DFT results

formula	symmetry	system	theory	remark	result
inverse Heusler Fe2CoGe	-	nickel substitutional on cobalt, 1 in every 8 substituted	r2SCAN	-	DOS within ~0.4 eV of EF 0.581 states/eV per atom; spin polarization near EF -27.44 %; net μ_spin per cell 45.42 μB; largest on-site spin moment 2.863 μB
Sc3HfZn4	P4/mmm	neutral scandium vacancy (site 1 of 2), 32-atom simulation cell	r2SCAN	-	DOS within ~0.4 eV of EF 0.729 states/eV per atom
Y6NiSb2	P-62m	-	r2SCAN	-	DOS within ~0.4 eV of EF 0.707 states/eV per atom; spin polarization near EF 8.29 %; largest on-site spin moment 0.467 μB
AuCuGe4P4	P2/c	-	LDA	-	DOS within ~0.4 eV of EF 0.314 states/eV per atom
SnSi4C2Ge3	Cm	neutral Ge-on-C antisite, 30-atom cell	GFN1-xTB (tight binding)	-	DOS within ~0.4 eV of EF 0.247 states/eV per atom
ordered Hf0.875Ti0.125C	P4/mmm	neutral hafnium vacancy (site 4 of 4), 32-atom simulation cell	r2SCAN	-	DOS within ~0.4 eV of EF 0.227 states/eV per atom
Ga3NAsSb	Cm	neutral native nitrogen interstitial, 36-atom simulation cell	r2SCAN+SOC	-	DOS within ~0.4 eV of EF 0.118 states/eV per atom
La2Rh4AgSb3	P-4m2	neutral La-on-Rh antisite (site 2 of 3), 30-atom cell	HSE06	doubtful: the average over energy may be far from the value at the Fermi level itself, and can even change the other way	DOS within ~0.4 eV of EF 0.396 states/eV per atom
PtNi3GeSi3	R3	aluminum substitutional on germanium, 1 in every 4 substituted	r2SCAN	doubtful: the average over energy may be far from the value at the Fermi level itself, and can even change the other way	DOS within ~0.4 eV of EF 0.350 states/eV per atom
Ta3Nb4CN6	I4mm	oxygen substitutional on nitrogen (site 3 of 6), O doping level: 16.7%	PBEsol	-	DOS within ~0.4 eV of EF 0.407 states/eV per atom
Zr5In	P-62m	lead substitutional on indium, 1 in every 6 substituted	HSEsol	-	DOS within ~0.4 eV of EF 0.656 states/eV per atom
HfPt9Sn2	P4/mmm	neutral hafnium-on-platinum antisite defect (site 2 of 4), 24-atom simulation cell	mBEEF	-	DOS within ~0.4 eV of EF 0.366 states/eV per atom